Computed values

BaCu2O2 (I41/amd), temperature: 300, mass of: Ba, mass: 87.6
functional: Boltzmann equation in r2SCAN+U, with Ba's mass set to 87.6
relative coherence contribution to the lattice thermal conductivity at 300 K (BTE, r2SCAN+U, mass of one element modified): 11.18 %
ratio of four-phonon to total scattering for heat-transporting modes at T = 300 K in an r2SCAN+U BTE calculation with the mass of one atomic species altered: 17.9 %
mean free path above which phonons carry half of the heat at 300 K (Boltzmann transport equation, r²SCAN+U, altered mass for one element): 9.4 nm
κL along a at 300 K (r2SCAN+U BTE, one element's mass changed): 3.00 W/mK
r2SCAN+U phonon thermal conductivity in the b direction at 300 K from the Boltzmann transport equation with one element's atomic mass changed: 3.00 W/mK
r²SCAN+U Boltzmann transport lattice thermal conductivity κ_lat along c at 300 K with one element assigned a different mass: 2.41 W/mK

Mg3V2O8 (Cmce), temperature: 300, mass of: Mg, mass: 137.0
functional: Boltzmann equation in r2SCAN+U+rVV10, with Mg's mass set to 137
relative coherence contribution to the lattice thermal conductivity at 300 K (BTE, r2SCAN+U, mass of one element modified): 4.52 %
ratio of four-phonon to total scattering for heat-transporting modes at T = 300 K in an r2SCAN+U BTE calculation with the mass of one atomic species altered: 4.2 %
mean free path above which phonons carry half of the heat at 300 K (Boltzmann transport equation, r²SCAN+U, altered mass for one element): 93.9 nm
κL along a at 300 K (r2SCAN+U BTE, one element's mass changed): 6.82 W/mK
r2SCAN+U phonon thermal conductivity in the b direction at 300 K from the Boltzmann transport equation with one element's atomic mass changed: 6.02 W/mK
r²SCAN+U Boltzmann transport lattice thermal conductivity κ_lat along c at 300 K with one element assigned a different mass: 7.10 W/mK